Simulation summary

Experiment gives CuCl (F-43m) a formation enthalpy of -32.5 kcal/mol, or -0.705 eV/atom (298 K). DFT (PBE) gives CuCl (Fm-3m) a ΔHf of -0.2 eV/atom.
DFT (PBEsol) predicts that Y2TiAlO6 (P4/mmm) (remark: doubtful: it includes the strain energy of another functional's geometry) has a ΔHf of -3.2 eV/atom.
MACE-MPA-0 (machine-learned potential) predicts that SnGe2Te3 (P4/mmm) has a ΔHf of -0.2 eV/atom.
PET-OMAD-S (machine-learned potential) predicts that TaCu (Pm-3m) has a ΔHf of 0.2 eV/atom.
DFT (PBEsol) gives ordered In0.5Al0.5P0.5Sb0.5 (P3m1) a ΔHf of -0.2 eV/atom.
PET-MAD-S 1.6 (machine-learned potential) gives Ge2Sb2Se5 (Cm) a ΔHf of -0.2 eV/atom.
DFT (PBEsol) predicts that W2MoGe3Si3 (I4mm) has a ΔHf of -0.3 eV/atom.
DFT (PBE) predicts that IrMo2Al (P4/mmm) (remark: doubtful: it includes the strain energy of another functional's geometry) has a ΔHf of -0.2 eV/atom.
LAK gives AgAlSSe (R3m) (remark: doubtful: it includes the strain energy of another functional's geometry) a ΔHf of -0.7 eV/atom.
DFT (PBE) gives FeCoNi (I4mm) a ΔHf of 0.0 eV/atom.
PET-OMat-S (machine-learned potential) predicts that TiRuNiAl (P4mm) has a ΔHf of -0.7 eV/atom.
DFT (PBEsol) predicts that ordered Sc0.6Al0.4N (C2/m) has a ΔHf of -1.7 eV/atom.